Simulation summary

r²SCAN with HSE06 band edges run on 3C-silicon carbide, Mn in an interstitial position, at the chemical potential limit most favorable to the defect (remark: further charges may be stable) finished: formation energy at the VBM for charge state +3 = 2.63 eV, formation energy at the VBM for charge state +2 = 2.42 eV, formation energy at the VBM for charge state +1 = 3.77 eV, formation energy at the VBM for charge state 0 = 5.96 eV
r²SCAN+U+rVV10 run on triclinic Ag₂Br₈KMn (P1̄) finished: formation enthalpy = -0.8 eV atom⁻¹
r²SCAN+rVV10 run on trigonal Br₇Ce₃I (P3m1) finished: d_NN(Ce–Br) = 2.95 Å, d_NN(Ce–I) = 3.23 Å
DFT-r2SCAN run on monoclinic Bi₂CaMn₂ (001) surface (P2₁/m), terminated by Bi over Mn, from the bulk band edges finished: ionization potential (IP) = 4.3 eV
r²SCAN with HSE06 band edges run on rhombohedral Li₂NbO₆Ta (R3), Li-on-Ta antisite, at the chemical potential limit most favorable to the defect (remark: further charges may be stable) finished: formation energy (E_F = E_g/2) = 2.90 eV
r²SCAN+rVV10 run on Pb3SnTe4 (Pmn21), (010) surface, ending in Te over Sn finished: computed band gap at the surface = 0.85 eV
DFT-r2SCAN run on monoclinic TiW (011) surface (P2₁/m), terminated by Ti over W finished: specific surface energy = 2.8 J m⁻²
DFT-r2SCAN run on tetragonal Mn₇Pd₉ (110) surface (I4/mmm), terminated by 4 Pd over Mn and, on the other side, terminated by Mn₃Pd over 4 Pd finished: avg. surface energy γ_s = 1.80 J m⁻², mean surface stress (f_xx + f_yy)/2 (tension positive) = 1.2 N/m